Calculations on CaAu2 [No. 74] with PBEsol + Boltzmann transport (remark: the same calculation in r2SCAN missed its lab check) yield a phonon-limited resistivity at 373 K (along a) of 10.6 μΩ cm, a phonon-limited resistivity at 373 K (along b) of 19.0 μΩ cm, a phonon-limited resistivity at 373 K (along c) of 14.1 μΩ cm and a phonon-limited resistivity at 373 K (averaged over directions) of 13.8 μΩ cm.